Computed values

Within DFT (PBE), HfO14Si2Y4Zr (Cm) (remark: doubtful: it includes the strain energy of another functional's geometry) is found to have an energy of mixing from Y2HfSiO7 and Y2ZrSiO7 in the Cm structure of 0.235 meV/atom.